First-principles data

At the PBEsol level, In substituting for Zn (site 1 of 3) in HgZn2O3 (Fdd2) (1 in 8) shows a ΔE_sub of -0.30 eV. According to r2SCAN+rVV10, aluminum on the silicon site (AlSi) in NaInSi2O6 clinopyroxene (1 in 8) has a ΔE_sub of 2.53 eV.